r²SCAN+D3(BJ) run on ZrSeHI, 2D sheet, two monolayers in the same orientation, selenium above zirconium (remark: doubtful) finished: electron affinity χ = 2.63 eV
PET-OMat-S (machine-learned potential) run on Zn-Pb-Bi compound ZnPbBi2 (space group P4/mmm) finished: formation energy per atom = 0.13 eV/atom